r2SCAN run on Si on the Al site at the Σ5 (310)[001] symmetric tilt grain boundary of L1_2 Al₃Sc, segregant areal density 0.95 nm^-2 finished: nearest-neighbour Si–Al spacing (minimum) = 2.48 angstrom, nearest-neighbour Si–Sc spacing (minimum) = 2.81 angstrom, extra boundary-normal displacement of the grains compared with the clean boundary (positive = expansion) = -0.03 angstrom